First-principles data

formula, symmetry, system, method, remark, surface energy σ [J/m^2]
Mn5SiO12(110) surface, #65, -, r²SCAN+U, may be polar, 1.47
Ta4Mn5CoAl2(101) surface, #38, -, r²SCAN, -, 2.77
Y2CrZrO6(100) surface, #14, -, r²SCAN, -, 1.22
SiF4, I-43m, (411) surface, r²SCAN+D4, -, 0.12
K4MgP2(10-14) surface, #166, -, r²SCAN, -, 0.27
ScRe2CoB3(130) surface, #63, -, r²SCAN, -, 2.38
MgCd2TeSe2(100) surface, #119, -, r²SCAN+rVV10, -, 0.47
V3Mn20C6(112) surface, #139, -, r²SCAN, -, 2.02
C14 NbMn2(11-22) surface, -, -, r²SCAN, -, 2.28
Ca3Bi2O(130) surface, #63, -, r²SCAN+rVV10, -, 0.70
LaNiSb(100) surface, #216, non-spin-polarized, r²SCAN, may be polar, 0.89
Mo2OF4, Cc, (100) surface, r²SCAN+U, -, 0.90